Computed values

Within r2SCAN+rVV10, rhombohedral C3H9In is found to have an electron effective mass in the ab plane of 0.83 m₀ and a m_e*[001] of 0.62 m₀.
CuGa2Te3I (space group Cm) was studied in r2SCAN+rVV10, where its magnitude of e²qQ/h at the I site equals 857 MHz and its highest-frequency I NQR line equals 239 MHz.